polar orthorhombic HfO₂ (space group Pca2_1) with 6.25% of the cations replaced by Sc and 3.12% of the anions replaced by F, no applied stress, random alloy modelled by one Hf₃₀Sc₂O₆₂F₂ SQS, single-domain, axis convention: 1 the longest axis, 3 parallel to P on the fluorite-referenced branch by DFT-r2SCAN (remark: not checked against measurements) => C11 380 GPa, C22 406 GPa, C33 404 GPa, C23 131 GPa, C13 107 GPa, C12 143 GPa
wurtzite AlN in which Zn replaces 12.5% of the cations and 4.17% of the N sites are left vacant for charge compensation, single-domain, fully relaxed Al₄₂Zn₆N₄₆ supercell, one special quasi-random structure by DFT (LDA) (remark: not checked against measurements) => C11 337 GPa, C12 130 GPa, C13 105 GPa, C33 323 GPa, C44 96 GPa
wurtzite Al0.75Sc0.25N with Zn on 8.33% of the cation sites and Zr on 8.33% of the cation sites, stress-free, one quasi-random Al28Sc12Zr4Zn4N48 cell, single domain by DFT-HSE06 (remark: not checked against measurements) => C11 298 GPa, C12 145 GPa, C13 132 GPa, C33 203 GPa, C44 96 GPa
(Ca, Ti)-codoped w-AlN with Ca on 8.33% and Ti on 8.33% of cation sites, (0001) thin film under 0% biaxial strain, one quasirandom Al₄₀Ca₄Ti₄N₄₈ supercell, monodomain state by DFT-PBEsol (remark: not checked against measurements) => C11 316 GPa, C12 136 GPa, C13 116 GPa, C33 272 GPa, C44 94 GPa
wurtzite-structure AlN with 8.33% of its cation sites occupied by Gd, (0001) thin film under -1% biaxial strain, one quasirandom Al₄₄Gd₄N₄₈ supercell, monodomain state by r²SCAN+rVV10 (remark: not checked against measurements) => C11 369 GPa, C12 152 GPa, C13 118 GPa, C33 357 GPa, C44 102 GPa
o-ZrO₂ (Pca2₁, polar), (011) film, +3% biaxial strain, single domain, axis 1 = long axis, axis 3 ∥ P (fluorite reference) by r²SCAN+rVV10 (remark: not checked against measurements) => C11 191 GPa, C22 334 GPa, C33 341 GPa, C23 99 GPa, C13 37 GPa, C12 63 GPa
wurtzite AlN with Ca on 8.33% of the cation sites and Zr on 8.33% of the cation sites, (0001) film at +2% biaxial strain, one quasi-random Al40Ca4Zr4N48 cell, single domain by r²SCAN+rVV10 (remark: not checked against measurements) => C11 303 GPa, C12 119 GPa, C13 112 GPa, C33 243 GPa, C44 109 GPa
polar orthorhombic (Pca21) Hf0.5Zr0.5O2 with Y on 3.12% of the cation sites and H on 1.56% of the anion sites, stress-free, one quasi-random Zr16Hf15YO63H cell, single domain, axis 1 the long one and 3 along the polarization as counted from fluorite by DFT-r2SCAN (remark: not checked against measurements) => C11 364 GPa, C22 396 GPa, C33 390 GPa, C23 129 GPa, C13 107 GPa, C12 140 GPa